Calculated properties

rVV10 run on C20H17ClN2O4 [P1, triclinic], at 4.5 GPa (remark: doubtful: the result may have an error that comes from the set-up or the analysis) finished: mean electron effective mass = 3.67 electron masses
r²SCAN+D3(BJ) run on Al3B5N8 [P-6m2, hexagonal] finished: mean electron effective mass = 1.00 electron masses
r2SCAN run on Ba2SnTe3 [C2/c, monoclinic] (remark: doubtful) finished: mean electron effective mass = 0.31 electron masses
r2SCAN run on NbSe2Cl2, 2D form, +1% in-plane uniaxial strain perpendicular to the shortest lattice vector finished: mean electron effective mass = 1.47 electron masses
HSE06+D3 run on C4H4N8O2 [P2_1/c, monoclinic] finished: mean electron effective mass = 5.09 electron masses
r2SCAN run on BeCuGaSe3 [Cc, monoclinic], -1% biaxial strain parallel to (001) finished: mean electron effective mass = 0.17 electron masses
WC run on PbNi2F6 [P-31m, trigonal] (remark: doubtful) finished: mean electron effective mass = 2.90 electron masses
rev-vdW-DF2 run on PbAg2C2O6 [P-3, trigonal], fixed CaAg2C2O6 cell finished: mean electron effective mass = 1.38 electron masses